Computed values

## aluminum nitride (AlN), pair made of a boron-for-aluminum substitution and a germanium-for-aluminum substitution, energetically preferred configuration in each charge state
r²SCAN results
remark: not checked against measurements
relaxation volume (charge state +1, electron reservoir at the VBM): -9.3 Å^3
V_rel (q = +1, EF = CBM): -2.5 Å^3
change in formation energy per unit tensile biaxial strain in the (001) plane for charge state +1 with the Fermi level at the valence band maximum: 294 meV/%
minimum ∂E_form/∂ε over orientations, uniaxial tension along [100] with lateral relaxation, charge state +1, Fermi level at Ev: 100 meV/%
maximum strain derivative of the defect formation energy over orientations, uniaxial tension along [100], charge state +1, Fermi level at the VBM: 114 meV/%

## bixbyite In2O3 in Ia-3, Re on In's site, in its lowest form at each charge
DD-r2SCAN results
remark: not checked against measurements
relaxation volume (charge state +3, electron reservoir at the VBM): 1.3 Å^3
V_rel (q = +3, EF = CBM): 18.4 Å^3